DFT results

When a free-standing (011) film of 8 cation layers cut from polar orthorhombic (Pca21) Hf0.5Zr0.5O2 (polar axis c, Hf and Zr in alternate planes, with 4 H2O taken up on each face per 37 Å² cell) is calculated with PBEsol on r2SCAN+rVV10 geometries (remark: the same calculation in r2SCAN+rVV10 missed its lab check; includes the effect of the field from its faces' net charge; rough, as the bare film leaves this phase), the binding energy per adsorbed H2O relative to the pristine film (negative for favorable binding) is -0.996 eV. When a free-standing ZrO2 slab (parent phase: polar orthorhombic Pca21, orientation: (011), cation layers: 8) (polarized along c, with OH⁻ and H⁺ bound to the positive and negative surfaces respectively, each at a coverage of 2 per 38 Å²) is calculated with r2SCAN on r2SCAN+rVV10 geometries (remark: not checked against measurements; includes the effect of the field from its faces' net charge; rough, as the bare film leaves this phase), the adsorption energy ΔE_ads of H2O on the bare slab, normalized per pair of surface charges added (negative if stabilizing) is -0.760 eV.